Calculated properties

Hg2SSe [P3m1] | PET-OMat-S (machine-learned potential) | volume per atom 28.9 Å³/atom
rhombohedral AlGa2InO6 [R3], (0001)-plane biaxial strain: +1% | PBE0@PBE | computed Eg 4.50 eV
L12 FePt3 [Pm-3m] | CHGNet 0.3.0 (machine-learned potential) (remark: not the ground state) | lowest zone-center optical phonon frequency (negative if imaginary) 75.12 cm⁻¹
rhombohedral NbO8Zr3 [R-3m] | DFT (r2SCAN) (remark: doubtful: it includes the strain energy of another functional's geometry) | formation energy from the elements -3.41 eV/atom
rhombohedral ClIS [R-3] | PBE0@PBE | computed Eg (direct) 2.803 eV
body-centered cubic Nb | RPBE | N(E) within ~0.2 eV of EF 1.571 states/eV per atom | Fermi velocity averaged over the Fermi surface 5.419 10⁵ m/s
TlMnSnF7 [Cmcm] | PBE+U | volume per atom 15.6 Å³/atom
cubic Mn3Sb [Pm-3m] | SevenNet-l3i5 (machine-learned potential) | bulk modulus B 189 GPa
TaNbW2Mo2 [Amm2], -1% uniaxial strain along [010] | PET-OMAD-S (machine-learned potential) | E_strain 1.142 meV/atom | uniaxial stress (+ tensile, − compressive) -2.210 GPa
tetragonal AlP2Sb [P-4m2] | DFT-PBE | lowest zone-center optical phonon frequency (negative if imaginary) 71.64 cm⁻¹
Fe5Co3Pt2 [P4/mmm] | MS2 | computed Eg 0.00 eV
cubic Ag3Bi [Pm-3m] | DFT (LDA) (remark: without LO-TO splitting) | highest optical phonon frequency at Γ 133 cm⁻¹
L12 PtNi3 [Pm-3m] | DFT (r2SCAN) | N(E) within ~0.2 eV of EF 1.242 states/eV per atom | Fermi velocity averaged over the Fermi surface 2.932 10⁵ m/s | electron spin polarization in an energy window around EF -75.34 % | largest on-site spin moment 0.854 μ_B
B1 TeZn | DFT-PBEsol | stiffness matrix element C44 17.69 GPa | Poisson's ratio (Hill) 0.334 | speed of sound (longitudinal, polycrystalline) 3.698 km/s | polycrystalline shear wave velocity 1.848 km/s | Debye temperature derived from elastic moduli 218.0 K [lab value: TeZn (F-43m): Poisson's ratio 0.3, longitudinal speed of sound 3.8 km/s (298 K); TeZn (zincblende, F-43m): Debye temperature 223 K (from elastic constants, low-temperature limit)]
YGaInN3 [P3m1] | r²SCAN+rVV10 | bulk modulus B 191 GPa
tetragonal AsAuCu [P4/nmm] | DFT-PBE | volume per atom 17.5 Å³/atom
monoclinic O4SiTi [P2/c], under an applied pressure of 8 GPa | DFT-PBEsol | unit cell dimension a 5.117 Å | lattice parameter b 5.135 Å | unit cell dimension c 5.031 Å | calculated density 4.056 g/cm3 | average nearest-neighbor distance ⟨dNN⟩ 1.791 Å | min. O–1NN distance 1.763 Å
SnMoSe4 [P-6m2] | DFT (LDA) | N(E) within ~0.2 eV of EF 0.313 states/eV per atom
TlO4Cl [F-43m] | DFT-PBE (remark: doubtful) | hole effective mass mh* harmonically averaged over directions 3.490 mₑ
Ba2FeNbO6 [Amm2], no spin | DFT-PBE | unit cell dimension a 7.969 Å | lattice parameter b 5.719 Å | unit cell dimension c 5.719 Å | calculated density 6.618 g/cm3 | average nearest-neighbor distance ⟨dNN⟩ 2.143 Å
V2GeO4F2 [Pnma], +2% biaxial strain in the (100) plane, other dimensions held | DFT (r2SCAN) | average nearest-neighbor distance ⟨dNN⟩ 1.843 Å | min. V–1NN distance 1.932 Å | longest V bond length in the first coordination shell 2.041 Å
trigonal ordered MoS1.75Se0.25 [P3m1] | GFN1-xTB (tight binding) (remark: doubtful: it relaxed to a cell whose proportions differ from the given one's by over 8%) | hole effective mass mh* harmonically averaged over directions 1.097 mₑ | GH 23.73 GPa | Hill Young's modulus EH 61.77 GPa | stiffness matrix element C11 145.8 GPa | stiffness matrix element C12 41.74 GPa
rhombohedral InSbSe2Te [R3m], (0001)-plane biaxial strain: +1% | MACE-MPA-0+D3(BJ) (machine-learned potential) | lowest zone-center optical phonon frequency (negative if imaginary) 42.23 cm⁻¹
trigonal ordered Mg0.5Zn0.5Se [P3m1] | MACE-MPA-0 (machine-learned potential) | GH 20.86 GPa | Hill Young's modulus EH 55.03 GPa | stiffness matrix element C11 80.83 GPa | stiffness matrix element C12 40.09 GPa | stiffness matrix element C13 30.43 GPa | stiffness matrix element C33 93.12 GPa